According to HSE06 hybrid DFT, Sr7Bi2O12 [R32] has an average volume per atom of 16.3 Å3/atom.
At the DFT (PBEsol) level, the lanthanum rhodium telluride La5RhTe4 [No. 129] shows an average volume per atom of 31.5 Å3/atom.
At the HSE06 hybrid DFT level, the magnesium beryllium aluminum fluoride MgBeAlF7 [No. 64] shows an average volume per atom of 11.3 Å3/atom.
At the r2SCAN meta-GGA level, the Ta-W-Au compound Ta2WAu [No. 131] shows an average volume per atom of 17.1 Å3/atom.
At the r²SCAN+rVV10 level, Cs3Ca2F7 [I4/mmm] shows an average volume per atom of 19.8 Å3/atom.
According to r2SCAN meta-GGA, the zirconium lead carbide Zr4PbC3 [No. 194] has an average volume per atom of 15.8 Å3/atom.
According to HSE06 hybrid DFT, LaGeSbO6 [No. 149] has an average volume per atom of 13.2 Å3/atom.
At the r²SCAN+rVV10 level, BaY2Hf4Se12 [P-31m] shows an average volume per atom of 28.8 Å3/atom.